Calculated properties

[r²SCAN+rVV10] HfS2 (No. 227): net moment = 0.00 μB per atom
[a calculation of effective masses (r²SCAN on HSE06+D3's structure, without spin-orbit coupling)] Si5H3Cl (No. 143): hole mass in the lightest direction = 0.49 mₑ, hole mass in the heaviest direction = 31.35 mₑ, holes' distance to the next band at their edge = 0.02 eV, electrons' least distance to the next band, among the states near their edge = 0.79 eV, holes' least distance to the next band, among the states near their edge = 0.00 eV